{"formula": "HgV2O6", "sg": "C2/m", "xc": "r2SCAN meta-GGA", "max. Brillouin FOM (n⁷p²/ρv) [10⁻⁹ m² s/kg]": 2841.5}